First-principles data

Crystal & Symmetry & System & Method & Remark & Enthalpy of formation [eV per atom] & expt. \\
\hline
rhombohedral CsBiS$_{2}$ & R3m, #160 & - & HSE & - & -0.78 & - \\
ScRh2NiB & P4/mmm & - & GGA-PBEsol & - & -0.72 & - \\
MoWAl10 & P321 & 2 + 2 superlattice & GGA-PBEsol & - & -0.20 & - \\
MnAl2Ge & P63/mmc & - & GGA-PBEsol & - & -0.19 & - \\
orthorhombic CaCoAuSiGe & Imm2, #44 & 3 + 3 superlattice & PET-OMat-S (machine-learned potential) & - & -0.40 & - \\
cubic ReSSe & F$\bar{4}$3m, #216 & - & GGA-PBEsol & - & -0.53 & - \\
monoclinic Co$_{2}$Ni$_{3}$Pt$_{3}$Al$_{4}$ & Pm, #6 & 1 + 1 superlattice & GGA-PBEsol & - & -0.47 & - \\
monoclinic Ta$_{2}$Al$_{3}$ & C2/m, #12 & - & r²SCAN & - & -0.27 & Ta2Al3 (phase not stated): formation enthalpy -94.6 kJ/mol (298 K, Knudsen effusion mass spectrometry) \\
HfZrI4Cl2 & C2 & 1 + 1 superlattice & rev-vdW-DF2 & - & -1.45 & - \\
monoclinic KNaIn$_{2}$As$_{2}$ & Cm, #8 & 1 + 1 superlattice & MS0 & doubtful: it includes the strain energy of another functional's geometry & -0.42 & - \\
orthorhombic Ag4Si2TeSSe4 & Pmc21, #26 & (2,2) superlattice & mBEEF & doubtful: it includes the strain energy of another functional's geometry & -0.27 & - \\
trigonal AgInSeS & P3m1, #156 & 3 + 3 superlattice & r²SCAN & - & -0.50 & - \\